Computed values

r²SCAN+U run on K2LiCrCl6 in P-3m1 finished: maximum local magnetic moment = 2.74 μ_B, magnetic polarization J = 0.00 T, energy of the lowest non-ferromagnetic order relative to the ferromagnetic state = -2 meV per magnetic atom
r²SCAN+rVV10 run on EuSiSe3 in P-1 (remark: the magnetic order is undecided) finished: maximum local magnetic moment = 6.88 μ_B, magnetic polarization J = 0.60 T, energy of the lowest non-ferromagnetic order relative to the ferromagnetic state = 1 meV per magnetic atom